With rigid-ion Morse (force field), we obtain for cubic perovskite barium metatitanate (ε_[111] = -3%, uniaxial) an energy relative to the unstrained cell of 11.54 meV/atom and a uniaxial stress, positive in tension of -9.658 GPa. Calculations on Ni (nickel) (space group Fm-3m) ((111) biaxial strain, ε = +0.75%) with MACE-MPA-0 (machine-learned potential) yield an energy relative to the unstrained cell of 1.650 meV/atom and a mean in-plane stress, positive in tension of 3.168 GPa. Calculations on C5 Ge1 Si6 (space group P31m) (ε_[11-20] = +3%, uniaxial) with r2SCAN meta-GGA (remark: doubtful) yield an energy relative to the unstrained cell of 12.68 meV/atom. Calculations on a two-dimensional (2D) nanosheet of ordered ZrSe₁.₅S₁.₅ (-2% in-plane biaxial strain) with DFT-LDA yield an energy relative to the unstrained cell of 7.695 meV/atom and a mean in-plane stress, positive in tension of -2.421 N/m.